Computed values

| compound | case | theory | remark | energy of formation from the perovskites, 0.5 CaTiO3 + 0.5 LaScO3 [meV per formula unit] |
|---|---|---|---|---|
| CaTiO3-based perovskite alloy with 4 La on the Ca sublattice and 4 Sc on the Ti sublattice per 8 formula units | single quasirandom configuration, fully relaxed at zero pressure | LDA | not checked against measurements; the perovskite cell's tilts and polarity may come from its cation order | 75.0 |